DFT results

rev-vdW-DF2 predicts that TaCl₅ on O-precovered Ru(0001) (quarter monolayer, hcp hollows, 2×2 periodicity) (coverage 0.99 per nm², intact) (remark: not checked against measurements) has an adsorption energy (negative if bound) of -2.67 eV. rev-vdW-DF2//r2SCAN+rVV10 gives W(NtBu)2(NMe2)2 adsorbed on fluorinated β-Ga2O3(010), with 2.9 terminal F and 8.7 bridging F per nm² (coverage 0.49 per nm², intact) (remark: not checked against measurements; the surface is metastable, as it has a lower form) an adsorption energy (negative if bound) of -2.67 eV. rev-vdW-DF2 gives AlClI₂ on the Al-terminated (001) surface of θ-phase CuAl₂ (remark: this method missed its lab check) an adsorption energy (negative if bound) of -2.11 eV and a formation energy (against Al(s), HCl(g), HI(g) and H2(g)) of -4.91 eV. HSE06-D3//r2SCAN+rVV10 gives HfCl₄ on amorphous HfO₂ with 6.7 OH/nm² (coverage 0.84 per nm², intact) (remark: not checked against measurements; one small patch, and a learned potential made the glass) an adsorption energy (negative if bound) of -3.03 eV.